Computed values

Within hybrid DFT (HSE06), a Ru dopant on a Zr site (RuZr) in baddeleyite (ZrO$_2$) (charge -3, spin 1/2, about C1 symmetry, nucleus: Zr with 7 O at 2.12 to 2.30 Å and 1 Ru at 2.68 Å, 2.68 Å from the atom with the most spin) (remark: this charge is never the stable one) is found to have a spin-up minus spin-down electron count in the atom's Voronoi cell of -0.030 electrons, a l = 0 projected spin population in the atom's PAW sphere of -0.003 electrons and a d contribution to the site's PAW-sphere spin magnetisation of -0.021 electrons.